r2SCAN+D3(BJ)-ATM predicts that intermetallic SrScPd2Al (space group I-4m2) has a density of states within about 0.2 eV of the Fermi energy of 0.639 states/eV per atom.
r2SCAN predicts that MgYScAl (space group F-43m) has a density of states within about 0.2 eV of the Fermi energy of 0.587 states/eV per atom and a Fermi-surface average of vF of 3.621 10⁵ m/s.
LDA predicts that the (100) surface of NiAgCu2 (space group I4/mmm) (3.7 Å film) has a density of states within about 0.2 eV of the Fermi energy of 0.567 states/eV per atom.
BLYP predicts that a (311)-oriented surface of L12 NbIr3 (4.7-Å-thick slab) has a density of states within about 0.2 eV of the Fermi energy of 0.887 states/eV per atom.